Compound & Space group & System & Functional & Result \\
\hline
Na4FeO4 & P-1 & (001) surface, ending in Na over O & r2SCAN+U & magnetic moment within the atomic spheres of the uppermost Fe atoms 3.04 Bohr magnetons \\
Ba3FeSbO7 & I4mm & neutral vacant Ba site, site 2a at 0 0 0.37, Ba-rich & r2SCAN+U & defect formation energy 6.87 eV \\